compound, symmetry, case, experiment, functional, remark, result
B4Nb2Ta, Immm, (017) surface, -, PBEsol, -, surface energy 3.33 J/m2
Mg2Mn3O8, C2/m, -, -, HSE06, -, calculated VBM–CBM gap 3.78 eV
N3TaZn2, Cmc21, -, -, r2SCAN+rVV10, -, formation enthalpy -0.72 eV per atom
MgCdO2, R-3m, -, -, G0W0@r2SCAN, -, "calculated direct–fundamental quasiparticle gap difference (G₀W₀, electron–hole interaction neglected) 0.54 eV"
Zn2TiO4 (dizinc titanate), Imma, O-site F, -, "r2SCAN, against HSE06's band edges", -, donor depth below Ec 0.36 eV; deepest defect level measured from the nearest band edge 0.36 eV
Ti5Si4, Pnma, dilute Ni solute, -, PBEsol, -, solution energy of Ni on the Ti site -0.15 eV; E_sol(Ni_Ti) at the solubility limit 0.89 eV; Ni_Ti defect relaxation volume ΔV_rel -7.5 Å^3
ordered Mg0.25Cd0.75S, Pmn21, -, -, HSE06, -, calculated VBM–CBM gap 2.75 eV
KPb4Se5, C2/m, (201) surface, -, r2SCAN+rVV10, -, surface energy 0.36 J/m2
BCuHg2S4, I-4, neutral Hg vacancy defect, -, r2SCAN, -, change in net magnetic moment per vacancy 0.01 μB
1T-platinum(IV) selenide, -, "scheme: MBD-FI, parts: layers", -, HSE06+TS (on r2SCAN+rVV10's structures), -, exfoliation energy from HSE06 with the Tkatchenko–Scheffler correction 22.8 meV Å⁻²
NaBaIrH6, F-43m, -, -, evGW0, -, calculated VBM–CBM gap 5.49 eV
S2TeZn3, Cmc21, (100) surface, -, "HSE06, as a correction to r2SCAN+rVV10", -, ionisation energy (IE) of the most stable crystal face calculated with HSE06 6.28 eV; HSE06 electron affinity 3.29 eV
zircon (ZrSiO4), -, -, "density 4.56 g/cm³ (tetragonal, 293 K)", r2SCAN+rVV10, -, crystallographic density Dx 4.66 g/cm³; decomposition energy (negative if stable) -51 meV per atom; cohesive energy Ec 7.18 eV per atom
ordered YTe0.5S0.5, R3m, -, -, r2SCAN, -, formation enthalpy -1.93 eV per atom
NbPb23Sn8Te32, Cm, -, -, TASK, -, calculated VBM–CBM gap 0.45 eV
GeMg23S32Zn8, P-42m, -, -, r2SCANh, -, magnetization M 0.00 μ_B/atom
Pd12AgBi3, P4/mmm, (114) surface, -, r2SCAN, -, carbon adsorption energy calculated with the r²SCAN functional 2.035 eV; CH3 adsorption energy using the regularized-restored SCAN (r²SCAN) functional 0.77 eV; r²SCAN adsorption energy difference ΔE_C − ΔE_CH3 1.26 eV
ordered In0.25Al0.75P, P-43m, P-site Si, -, "the study of a defect (r2SCAN, along one configuration coordinate)", -, Huang–Rhys parameter S of the defect center 6.7; width of the acceptor-related luminescence band at room temperature 0.29 eV
skutterudite cobalt triantimonide, -, -, "formation enthalpy -16 kcal/mol (single crystal, 298 K)", r2SCAN+rVV10, -, formation enthalpy -0.14 eV per atom
PdAu3, I4/mmm, (110) surface, -, r2SCAN, -, work function φ 4.99 eV
BiSiTe3, R-3, -, -, r2SCAN+rVV10, -, shallow-acceptor binding energy (hydrogenic effective-mass model) 23.2 meV; acceptor Bohr radius 12.7 Å; donor level depth EC − ED (hydrogenic model) 5.2 meV; effective Bohr radius of a hydrogenic donor 63.1 Å; static dielectric constant for point-charge screening 22.7
GaZr3, I-4, no spin, -, r2SCAN, -, crystallographic density Dx 6.67 g/cm³; cohesive energy Ec 5.33 eV per atom; electronic DOS g(EF) 0.97 per eV per atom
AuBa2LuO4, P4/mmm, (201) surface, -, r2SCAN, may be polar, surface energy 0.87 J/m2
HfTi3N4, Cmmm, -, -, LDA, -, crystallographic density Dx 8.14 g/cm³; decomposition energy (negative if stable) 32 meV per atom; electronic DOS g(EF) 0.40 per eV per atom
WSeS (tungsten sulfide selenide), P-3m1, -, -, HSE06+D3, -, formation enthalpy -0.76 eV per atom
Al2SiTe, I-42d, Zn on Al's site, -, "the study of a defect (r2SCAN, against HSE06's band edges)", -, defect formation enthalpy at mid-gap EF under the growth conditions most favourable to the defect 0.74 eV
Nb5O9Sr2, P4/mmm, (201) surface, -, PBEsol, -, surface energy 1.40 J/m2
MoNa3O4, P-1, -, -, r2SCAN+U, -, elastic shear modulus 47 GPa; Young's modulus 114 GPa
CoFe7, Im-3m, "(110) surface, slab: large", -, r2SCAN, -, carbon adsorption energy calculated with the r²SCAN functional 1.39 eV; oxygen adsorption energy calculated with the r²SCAN functional -1.14 eV; r²SCAN adsorption energy difference ΔE_C* − ΔE_O* 2.53 eV
Ba2SiSe4, P21/m, -, -, G0W0 with spin-orbit coupling, -, calculated VBM–CBM gap 3.91 eV
NaSbSnTe3, P3m1, -, -, "the study of doping limits (r2SCAN+rVV10, against HSE06's band edges)", -, n-type Fermi-level pinning position below the conduction band edge 0.53 eV; EF − EV at the p-type doping limit 0.07 eV
ordered BeGeAs1.5P0.5, C2, (101) surface, -, r2SCAN, -, surface energy 1.02 J/m2